Computed values

At the DFT-r2SCAN level, P at the S position (P_S) in S₂Te₃Y₆Zn (#12) (1 in every 6 substituted) shows a near-Fermi-level density of states (DOS, window half-width ≈ 0.4 eV) of 0.381 states/eV per atom. At the DFT-HSE06 level, the (0001) surface of WMoRu6 (P-3m1) (8.6 Å film) shows a theoretical energy gap of 0.00 eV. According to rMS-RPBEl, N at the O position (N_O) in Li₈O₆Pt (#148) (4.17% N doping) has a net spin magnetisation per cell of 1 μB and a largest atomic spin magnetic moment of 0.471 μB. At the DFT-PBEsol level, AlBiGa₂N₄ (#40) shows a strong-absorption edge at α = 10 × 10⁴ cm⁻¹ of 1.639 eV, a reflectance R at λ = 589 nm of 28.46 %, an optical constant n at 589 nm of 2.587, an imaginary part of the refractive index at 589 nm of 1.264, an optical constant n at 193 nm of 1.830 and an imaginary part of the refractive index at 193 nm of 1.616. At the PET-OMat-S (machine-learned potential) level, the neutral Cu vacancy (V_Cu) in Ba₂CuSn₃ (#69) (24 atoms per supercell, pure elements as reference) shows a defect formation enthalpy ΔHf of 0.37 eV. At the PBEsol+D3 level, the (112̄0) BrCsO₃ surface (#160) (16.1 Å slab) shows an EA of 1.71 eV. At the DFT-PBEsol level, Gd substituting for Nb (8-fold site) in Nb5Si3 (P63/mcm) (1 in 20) shows a near-Fermi-level density of states (DOS, window half-width ≈ 0.4 eV) of 0.740 states/eV per atom, a degree of spin polarisation around EF of -0.34 %, a net spin magnetisation per cell of 7.157 μB and a largest atomic spin magnetic moment of 6.855 μB. At the HISS level, La4Pt3Zn (Pmm2) shows a near-Fermi-level density of states (DOS, window half-width ≈ 0.4 eV) of 0.620 states/eV per atom.